Simulation summary

Ti4Zr2C5 (R-3m), neutral Zr-on-Ti antisite (site 1 of 2), 33-atom cell, from the pure elements / PET-MAD-S 1.6 (machine-learned potential) / defect formation energy: 0.29 eV
Sn₂AgAuCo (P3m1), neutral gold vacancy, 30-atom cell, from the pure elements / SCAN (remark: doubtful: it includes the strain energy of another functional's geometry) / defect formation energy: 0.65 eV
ZnPdMgBa (R3m), neutral magnesium on the palladium site, 32-atom cell, from the pure elements / PBEsol / defect formation energy: 1.64 eV
Co₂La₂GeSi (P4mm), neutral germanium self-interstitial, 24-atom cell, from the pure elements / PBEsol / defect formation energy: 1.42 eV
Ca3MgO4 (Pmmm), neutral O vacancy (site 3 of 3), 32-atom cell, from the pure elements / SevenNet-0 (machine-learned potential) / defect formation energy: 7.63 eV
Mo₃WS₇Te (Pm), neutral sulfur vacancy (site 7 of 7), 24-atom cell, from the pure elements / rVV10 / defect formation energy: 3.22 eV
Ga₅Pd (I4/mcm), neutral gallium on the palladium site, 24-atom cell, Pd-rich / PET-MAD-S 1.6 (machine-learned potential) / defect formation energy: 2.76 eV
Ga₂Pd₅Mg (I4/mmm), neutral palladium vacancy (next to 4 Ga, 2 Mg and 6 Pd), 32-atom cell, from the pure elements / r²SCAN / defect formation energy: 1.50 eV
PtAu2 (I4/mmm), neutral Pt-on-Au antisite, 27-atom cell, Pt-rich / optB86b-vdW (remark: doubtful: it includes the strain energy of another functional's geometry) / defect formation energy: 0.11 eV
Ti₃N (R3̄c), neutral titanium vacancy, 32-atom cell, Ti-rich / r²SCAN / defect formation energy: 3.66 eV
Hf2GeAs3 (P-4m2), neutral As vacancy (5-fold site), 24-atom cell, from the pure elements / AM05 (remark: doubtful: it includes the strain energy of another functional's geometry) / defect formation energy: 2.69 eV
Mn₂CaNAs (Cmcm), neutral boron in an interstitial position, 30-atom cell, from the pure elements / HSE06 (remark: doubtful: it includes the strain energy of another functional's geometry) / defect formation energy: 3.58 eV
Al₉CuMo₂ (P312), neutral copper on the molybdenum site (next to 9 Al and 3 Cu), 36-atom cell, from the pure elements / r²SCAN / defect formation energy: 0.10 eV
Hf4TiCN4 (I4/m), neutral C interstitial, 30-atom cell, from the pure elements / TM (remark: doubtful: it includes the strain energy of another functional's geometry) / defect formation energy: 3.80 eV
VTi₃Si₂Ge₂ (Pmmm), neutral vanadium on the titanium site (site 2 of 3), 32-atom cell, from the pure elements / mBEEF (remark: doubtful: it includes the strain energy of another functional's geometry) / defect formation energy: 0.58 eV
LaScNi2Sn2 (C2/m), neutral C interstitial, 24-atom cell, from the pure elements / r2SCAN+rVV10 / defect formation energy: 1.63 eV
Zr2Ti6Si7Ge (Cm), neutral Zr-on-Ti antisite (site 3 of 5), 32-atom cell, from the pure elements / LDA (remark: doubtful: it includes the strain energy of another functional's geometry) / defect formation energy: -0.49 eV
La₈AsSe₄S₃ (R3̄m), neutral lanthanum vacancy (next to 3 S and 3 Se), 32-atom cell, from the pure elements / r²SCAN (remark: doubtful) / defect formation energy: 2.35 eV
ferrous pseudobrookite (iron dititanate), neutral oxygen self-interstitial, 48-atom cell, from the pure elements / r²SCAN / defect formation energy: -0.45 eV
SnWS₄ (P3̄m1), neutral tin vacancy, 48-atom cell, from the pure elements / r2SCAN-L (remark: doubtful: it includes the strain energy of another functional's geometry) / defect formation energy: 3.14 eV
KCsS (P4/nmm), neutral cesium vacancy, 24-atom cell, from the pure elements / MACE-MPA-0 (machine-learned potential) / defect formation energy: 1.44 eV
VTiHfSe₆, neutral selenium vacancy (next to 2 Ti and 1 V) in a sheet, 27-atom cell, from the pure elements / r²SCAN / defect formation energy: 1.17 eV
ZnAl (P4/nmm), neutral Zn-on-Al antisite, 32-atom cell, Zn-rich / r²SCAN / defect formation energy: 0.17 eV
Ti5Mo3N4 (Pmm2), neutral Ti interstitial, 24-atom cell, from the pure elements / MACE-MPA-0 (machine-learned potential) / defect formation energy: 4.18 eV